Computed values

Within SevenNet-0 (machine-learned potential), YCuBC (P4/nmm) is found to have a bulk modulus of 125 GPa.